Computed values

compound; space group; theory; mean distance from Cu to its 2 nearest neighbours [Å]
cesium copper silver oxide (Cs2CuAgO2); Fmmm; hybrid DFT (HSE06); 1.814